r²SCAN gives trigonal Li₂SnN₂ [P-3m1] a formation energy per atom of -0.38 eV atom⁻¹. HSE06 gives cubic K₂AgCuF₆ [Fm-3m] a formation energy per atom of -2.07 eV atom⁻¹. r²SCAN+U gives trigonal NiRuAsO₆ [P312] a formation energy per atom of -1.28 eV atom⁻¹. r²SCAN+rVV10 predicts that monoclinic Ba₄Bi₄Te₄S₇ [C2/m] has a formation energy per atom of -1.18 eV atom⁻¹.